DFT results

YMnTiSn$_{2}$ in I$\bar{4}$m2 by DFT (LDA) → net moment 0.3 μB/atom
Au3Ag4 in Immm, +2.25% uniaxial strain along [100], other dimensions held by SevenNet-l3i5 (machine-learned potential) → energy relative to the unstrained cell 3.718 meV/atom, uniaxial stress, positive in tension 2.786 GPa
Au$_{2}$AlGaO$_{4}$ in R$\bar{3}$m by MACE-MPA-0+D3(BJ) (machine-learned potential) → energy of formation -1.7 eV/atom
ZnGeSe$_{3}$ in R$\bar{3}$ by revTPSS (remark: doubtful: the gap is so narrow that the bands may be crossed or inverted) → calculated smallest direct gap 0.243 eV
InAlS$_{3}$ in P6$_{3}$/mmc, +1% biaxial strain in the (10-10) plane by HSE06@PBE → calculated smallest direct gap 2.135 eV
W$_{3}$S$_{2}$Se$_{4}$ in P3m1, +0.5% uniaxial strain along [11-20] by sX-LDA → calculated band gap 1.0 eV
AgRuNi$_{2}$C in P4/mmm by DFT-PBEsol → lowest optical phonon at the zone centre (negative if imaginary) 93.07 cm⁻¹
RbAgC2 in P42/mmc, on the lattice of CsAgC2 by DFT-r2SCAN → elastic constant C33 9.71 GPa, elastic constant C44 2.39 GPa, Poisson's ratio (Hill average) 0.275